First-principles data

The reaction CH3* → CH3(g) (desorption of a radical) at a surface Si atom on otherwise H-terminated 4H-SiC(0001) (H bonded to a neighbouring Si, A = 0.98 nm² per cell) was studied in RPBE//r2SCAN+rVV10 (remark: not checked against measurements), where its calculated desorption energy equals 3.28 eV.